Computed values

| formula | symmetry | case | functional | remark | result |
|---|---|---|---|---|---|
| MoAlB MAB phase | Cmcm | W substituting for Mo, 5.56% W | DFT-PBEsol | - | average DOS within approximately ±0.4 eV of the Fermi level 0.223 states/eV per atom |
| TaNbWSe$_{6}$ | Cm | - | PBE+D3(BJ) | doubtful: the average over energy may be far from the value at the Fermi level itself, and can even change the other way | average DOS within approximately ±0.4 eV of the Fermi level 0.398 states/eV per atom |
| η-AuSn$_{4}$ | Ccce | Pt-on-Au substitution, doped with 16.7% platinum | AM05 | - | average DOS within approximately ±0.4 eV of the Fermi level 0.361 states/eV per atom |
| Co2Ag | P-3m1 | Au substituting for Co, 25% Au | DFT-PBE | - | average DOS within approximately ±0.4 eV of the Fermi level 0.970 states/eV per atom; spin polarization ratio near the Fermi energy -69.42 %; total spin magnetic moment of the cell 5.187 Bohr magnetons; maximum local spin moment 1.817 Bohr magnetons |
| HfTi$_{7}$N$_{4}$ | Amm2 | P-on-N substitution (site 1 of 3), substituted fraction x = 1/8 | DFT (r2SCAN) | - | average DOS within approximately ±0.4 eV of the Fermi level 0.475 states/eV per atom |
| Sc$_{3}$NSe$_{3}$ | P-62m | C-on-N substitution, doped with 25% carbon | DFT (LDA) | - | average DOS within approximately ±0.4 eV of the Fermi level 0.174 states/eV per atom |
| Nb$_{2}$W$_{2}$S$_{5}$Se$_{3}$ | P3m1 | neutral S vacancy defect (site 5 of 5), 36-atom supercell | PBE+D3(BJ) | - | average DOS within approximately ±0.4 eV of the Fermi level 0.408 states/eV per atom |
| Ru$_{5}$Rh | Pmm2 | Ag-on-Rh substitution, doped with 12.5% silver | optB88-vdW | - | average DOS within approximately ±0.4 eV of the Fermi level 0.953 states/eV per atom |
| CrB-type ZrNi | - | Mn-on-Ni substitution, doped with 25% manganese | DFT-PBE | - | average DOS within approximately ±0.4 eV of the Fermi level 0.989 states/eV per atom |
| TaNbAl6 | C2/m | neutral Al vacancy (next to 8 Al, 1 Nb and 3 Ta), 24-atom cell | WC | - | average DOS within approximately ±0.4 eV of the Fermi level 0.381 states/eV per atom |
| LaPd2In | P63/mmc | - | r2SCAN+rVV10 | - | average DOS within approximately ±0.4 eV of the Fermi level 0.491 states/eV per atom |
| NiAs-type TiAs | P6$_{3}$/mmc | Co-on-Ti substitution, -0.8% biaxial strain in the (0001) plane, 1/18 doping | DFT (r2SCAN) | - | average DOS within approximately ±0.4 eV of the Fermi level 0.665 states/eV per atom; spin polarization ratio near the Fermi energy 3.30 %; total spin magnetic moment of the cell 3.503 Bohr magnetons; maximum local spin moment 1.545 Bohr magnetons |
| Mn2Pt2SnSb | R3m | - | DFT-PBEsol | - | average DOS within approximately ±0.4 eV of the Fermi level 0.397 states/eV per atom; spin polarization ratio near the Fermi energy 23.99 %; maximum local spin moment 3.670 Bohr magnetons |
| hexagonal MoP | - | Se-on-P substitution, 25% Se-doped, under -0.8% (0001) epitaxial strain | DFT-PBEsol | doubtful: the average over energy may be far from the value at the Fermi level itself, and can even change the other way | average DOS within approximately ±0.4 eV of the Fermi level 0.404 states/eV per atom |
| Pt$_{3}$S$_{2}$Se$_{4}$ | P-3m1 | In-on-Pt substitution (next to 6 Se), substituted fraction x = 1/12 | r2SCAN+D3(BJ)-ATM | - | average DOS within approximately ±0.4 eV of the Fermi level 0.155 states/eV per atom |
| hexagonal GaTe | P6$_{3}$/mmc | Zn-on-Ga substitution, substituted fraction x = 1/16 | DFT (LDA) | - | average DOS within approximately ±0.4 eV of the Fermi level 0.095 states/eV per atom |
| SnSi$_{3}$ | P2$_{1}$/m | - | DFT (LDA) | - | average DOS within approximately ±0.4 eV of the Fermi level 0.154 states/eV per atom |
| MoSi4C5 | P3m1 | - | DFT (LDA) | doubtful: the average over energy may be far from the value at the Fermi level itself, and can even change the other way | average DOS within approximately ±0.4 eV of the Fermi level 0.210 states/eV per atom |
| Ni$_{2}$B | I4/mcm | C-on-B substitution, substituted fraction x = 1/8 | DFT-PBEsol | - | average DOS within approximately ±0.4 eV of the Fermi level 0.595 states/eV per atom |
| FePtNi4 | P3m1 | Li substituting for Ni (next to 9 Ni and 3 Pt), 25% Li | WC | - | average DOS within approximately ±0.4 eV of the Fermi level 0.904 states/eV per atom; spin polarization ratio near the Fermi energy -46.45 %; total spin magnetic moment of the cell 4.258 Bohr magnetons; maximum local spin moment 2.573 Bohr magnetons |
| PtSTe | P3m1 | - | r2SCAN+rVV10 | - | average DOS within approximately ±0.4 eV of the Fermi level 0.236 states/eV per atom |
| TaMoS$_{4}$ | - | nanosheet | DFT-PBEsol | - | average DOS within approximately ±0.4 eV of the Fermi level 0.483 states/eV per atom |
| IrSn$_{2}$ | Fm-3m | - | optB88-vdW | - | average DOS within approximately ±0.4 eV of the Fermi level 0.445 states/eV per atom |
| FeIrMn2 | Fm-3m | neutral Ir-on-Mn antisite, 32-atom cell | DFT-PBE | - | average DOS within approximately ±0.4 eV of the Fermi level 1.071 states/eV per atom; spin polarization ratio near the Fermi energy 49.49 %; maximum local spin moment 2.720 Bohr magnetons |